First-principles data

1. Al at the symmetric tilt GB in hcp Ru with boundary plane (10-11) and tilt axis [1-210], replacing Ru, 1.52 solute atoms per nm²: LAK + Landauer transport (remark: the same calculation in r2SCAN missed its lab check on pure metals' clean boundaries; may not be converged) excess specific resistance relative to the clean boundary 0.183 fΩ m², ASR (area-specific resistance) 0.471 fΩ m², mean probability of electron backscattering at the interface 43.4 %, G/A (Landauer) 0.9220 ×10¹⁵ S/m²
2. interstitial C at the asymmetric 33.6° grain boundary (-2 -13 5)/(-3 -3 2) (Σ33) in bcc Mo, site ranked 8 of 76 from the most stable by a learned potential, 0.72 solute atoms per nm²: PBEsol + Landauer transport (remark: the same calculation in r2SCAN missed its lab check on pure metals' clean boundaries) excess specific resistance relative to the clean boundary 0.001 fΩ m², ASR (area-specific resistance) 0.814 fΩ m², electron reflection coefficient R (mean), (-2 -13 5) side incidence 50.9 %, electron reflection coefficient R (mean), (-3 -3 2) side incidence 50.1 %, G/A (Landauer) 0.6206 ×10¹⁵ S/m²
3. fcc Cu Σ13 (431)[-111] symmetric tilt GB with Cl at the boundary, replacing Cu, 3.07 solute atoms per nm²: LAK + Landauer transport (remark: the same calculation in r2SCAN missed its lab check on pure metals' clean boundaries; may not be converged) excess specific resistance relative to the clean boundary 0.489 fΩ m², ASR (area-specific resistance) 0.636 fΩ m², mean probability of electron backscattering at the interface 42.3 %, G/A (Landauer) 0.6647 ×10¹⁵ S/m²